First-principles data

1. Cu solute at the (10-13)[1-210] symmetrical tilt grain boundary in hcp Ru, Ru-site substitution at the loosest site, GB area per solute 0.67 nm²: r2SCAN (remark: this method missed its lab check) segregation energy relative to a substitutional site in bulk Ru (negative = favorable segregation) -0.28 eV